First-principles data

DFT (r2SCAN) gives ScPdSn (P-62c) a r2SCAN work of adhesion to Cu(111) of 2.50 J/m^2 and a Wad/W_coh with Cu(111) (r2SCAN) of 0.796.
DFT (r2SCAN) predicts that tetragonal Ni3P has a r2SCAN work of adhesion to Cu(111) of 2.42 J/m^2, a r²SCAN-calculated excess energy per unit area of the interface with Cu(111) of 0.59 J/m^2 and a Wad/W_coh with Cu(111) (r2SCAN) of 0.772.